DFT results

r²SCAN run on Os2Sb2TeS (space group P-1, no. 2) finished: maximum first-shell bond length around osmium = 2.901 angstrom